* Ge(110):H (1 H per top Ge), etch step (*Ge)(*GeH)2GeH + HF(g) → (*GeH)2GeHF + *GeH (HF breaking the Ge-Ge back bond), 1.36 nm² surface cell: transition-state theory on HSE06-D3(BJ)//r2SCAN+rVV10 (remark: r2SCAN+rVV10 missed its lab check on barriers) log10(r/s⁻¹) for barrier crossing per vacant site from the gas at 1 Torr and 25 °C -25.8, log10(r/s⁻¹) for barrier crossing per vacant site from the gas at 1 Torr and 250 °C -13.3, log10(r/s⁻¹) for barrier crossing per vacant site from the gas at 1 Torr and 600 °C -6.6, log₁₀ of the surface reaction rate constant k (s⁻¹) from the adsorbed state at 25 °C -19.0
* H-covered Si(001)-2×1 with unrebonded SB steps, reaction BCl3(g) + H* → BCl2* + HCl(g) (exchange with a surface group; the two bonds swap partners) at a surface Si atom at a step's edge, 4.73 nm² cell: transition-state theory on RPBE//r2SCAN+rVV10 (remark: not checked against measurements) log10(rate/s⁻¹) per free site from the gas at 1 Torr, 400 °C -18.1, log10(rate/s⁻¹) per free site from the gas at 1 Torr, 600 °C -13.4, log10(rate/s⁻¹) per free site from the gas at 1 Torr, 800 °C -10.5, log10(rate/s⁻¹) per free site from the gas at 1 Torr, 1000 °C -8.4
* adsorbate-free Si0.5Ge0.5(001)-(2×1), reaction Si2H6(g) → Si2H5* + H* (dissociative adsorption) at the two atoms of one dimer (bare Si and bare Si), 2.46 nm² surface cell: transition-state theory on rev-vdW-DF2//r2SCAN+rVV10 (remark: r2SCAN+rVV10 missed its lab check on barriers; one random arrangement of the alloy) log10(rate/s⁻¹) per free site from the gas at 1 Torr, 400 °C 2.7, log10(rate/s⁻¹) per free site from the gas at 1 Torr, 600 °C 2.5, log10(rate/s⁻¹) per free site from the gas at 1 Torr, 800 °C 2.4, log10(rate/s⁻¹) per free site from the gas at 1 Torr, 1000 °C 2.3, log10 k (s⁻¹) for barrier crossing from the adsorbed state, 400 °C 9.5, log10 k (s⁻¹) for barrier crossing from the adsorbed state, 600 °C 10.0
* α-cristobalite SiO2(101) with 4.9 single silanols per nm², reaction O-GaEt2* + H2O → O-GaEt(OH)* + C2H6 (co-reactant's ligand exchange; following O-H* + GaEt3 → O-GaEt2* + C2H6; the grafted Ga is bonded to one O and one OH of the surface), 1.63 nm² cell: transition-state theory on RPBE//r2SCAN+rVV10 (remark: r2SCAN+rVV10 missed its lab check on barriers) log10(rate/s⁻¹) per free site from the gas at 1 Torr, 100 °C -6.3, log10(rate/s⁻¹) per free site from the gas at 1 Torr, 200 °C -4.7, log10(rate/s⁻¹) per free site from the gas at 1 Torr, 300 °C -3.7, log10(rate/s⁻¹) per free site from the gas at 1 Torr, 400 °C -2.9, log10 k (s⁻¹) for barrier crossing from the adsorbed state, 100 °C -2.7, log10 k (s⁻¹) for barrier crossing from the adsorbed state, 200 °C 0.4